Relaxed structures from a DFT study of the reaction SiH3Cl* → SiH3* + Cl* on Si-terminated IrSi(011) (axes b < a < c) precovered with 2.5 CH2CHCH2 per nm²

They can include metastable forms and reference structures, such as a clean host or a free molecule. Learned potentials proposed many of the starting structures, and made any amorphous part.

A slab (C12H20Ir48Si48), relaxed in rev-vdW-DF2 with the first 48 atoms held:
128
Lattice="13.176 0 0 -5.5698 11.9409 0 0 0 25" pbc="T T F"
Si 6.923 2.416 6
Si -0.296 2.818 6
Si 2.237 5.401 6
Si 8.194 5.803 6
Si -2.449 8.386 6
Si 3.507 8.788 6
Si 6.04 11.371 6
Si -1.179 11.774 6
Ir 0.398 0.6 6.788
Ir 4.62 2.107 6.788
Ir 8.888 3.585 6.788
Ir -0.066 5.092 6.788
Ir 4.201 6.571 6.788
Ir 8.423 8.078 6.788
Ir -0.485 9.556 6.788
Ir 3.737 11.063 6.788
Ir 6.696 0.194 7.05
Ir 10.963 1.672 7.05
Ir 2.009 3.179 7.05
Ir 6.277 4.657 7.05
Ir -2.677 6.164 7.05
Ir 1.59 7.643 7.05
Ir 5.812 9.15 7.05
Ir -3.096 10.628 7.05
Si 2.703 0.961 7.837
Si 8.66 1.364 7.837
Si 11.193 3.947 7.837
Si 3.973 4.349 7.837
Si 6.506 6.932 7.837
Si -0.713 7.334 7.837
Si 1.82 9.917 7.837
Si 7.777 10.319 7.837
Si 12.434 0.724 8.916
Si 5.215 1.126 8.916
Si 7.747 3.709 8.916
Si 0.528 4.111 8.916
Si 3.061 6.694 8.916
Si 9.018 7.096 8.916
Si -1.625 9.68 8.916
Si 4.331 10.082 8.916
Ir 10.131 0.415 9.704
Ir 1.222 1.894 9.704
Ir 5.444 3.401 9.704
Ir 9.712 4.879 9.704
Ir 0.758 6.386 9.704
Ir 5.025 7.864 9.704
Ir -3.929 9.371 9.704
Ir 0.339 10.849 9.704
Ir 7.505 1.501 9.871
Ir -1.373 2.963 9.939
Ir 2.823 4.478 9.893
Ir 7.11 5.953 9.925
Ir -1.865 7.47 9.882
Ir 2.421 8.924 9.897
Ir 6.643 10.494 9.947
Ir -2.25 11.921 9.872
Si 3.499 2.263 10.71
Si 9.518 2.628 10.699
Si -1.199 5.27 10.685
Si 4.822 5.615 10.709
Si 7.296 8.253 10.682
Si 0.126 8.613 10.703
Si 2.611 11.222 10.673
Si -4.522 11.603 10.693
Si 0.07 1.99 11.931
Si 6.01 2.455 11.903
Si 8.572 5.024 11.879
Si 1.379 5.387 11.875
Si 3.847 7.986 11.903
Si -3.328 8.405 11.907
Si -0.8 10.974 11.908
Si 5.093 11.385 11.909
Ir 6.788 0.218 12.428
Ir -3.149 10.736 12.446
Ir 2.1 3.16 12.503
Ir -2.583 6.187 12.508
Ir 1.524 7.73 12.513
Ir 5.871 9.127 12.458
Ir 10.916 1.76 12.626
Ir 8.285 2.77 12.642
Ir 6.263 4.756 12.578
Ir 4.128 1.232 12.71
Ir -0.569 4.216 12.667
Ir 3.614 5.742 12.682
Ir 7.917 7.223 12.671
Ir -1.074 8.755 12.701
Ir 3.192 10.183 12.682
Ir 7.339 11.631 12.701
Si -0.35 6.504 13.389
Si 8.932 0.547 13.544
Si 1.851 0.907 13.526
Si 10.251 3.982 13.52
Si 8.151 9.47 13.54
Si 4.298 3.535 13.573
Si 5.572 6.963 13.557
Si 0.906 9.93 13.583
C 6.209 4.792 14.825
C 10.715 1.874 14.872
C 7.687 11.604 14.927
H 7.236 4.496 15.079
H 11.73 1.621 15.187
C 5.175 3.747 15.249
H 6.649 11.826 15.196
C 1.074 0.753 15.259
C 9.678 0.822 15.27
C 10.385 3.318 15.285
C 5.907 6.229 15.28
C 8.066 10.178 15.307
H 0.584 1.717 15.477
H 5.656 2.787 15.496
C 0.722 10.148 15.491
H 4.577 11.82 15.599
H 6.789 6.705 15.74
H 6.534 0.375 15.79
H 11.214 3.787 15.838
H 0.039 9.361 15.847
C 0.22 11.511 15.806
H 9.462 3.399 15.879
H 7.264 9.686 15.88
H 1.723 9.967 15.917
H -4.159 10.103 15.854
H 5.059 6.292 15.978
H -1.842 11.059 16.023
C -1.064 11.827 16.029
H 1.763 0.507 16.079
H 8.985 1.157 16.058
H 4.544 4.061 16.096
H 4.197 0.913 16.228
